DFT results

Crystal	System	Method	Remark	Site-to-site standard deviation of the formation energy E_f in the 0 charge state (sites beside voids) [eV]
interstitial O₂ molecule in a-InZnO with In:Zn = 1:1	Fermi energy at the conduction band edge, relative to gaseous O₂	HSE06	a learned potential made the glass; not checked against measurements, and a related check on crystals missed; without dispersion	0.38